Calculated properties

formula; space group; system; method; closest P-Co contact [Å]; distance from P to the nearest ideal Co lattice site (vacant) [Å]
Co (cobalt); P63/mmc, No. 194; bound vacancy–phosphorus pair, FM, P coordinated by 12 Co; RPBE; 2.50; 0.00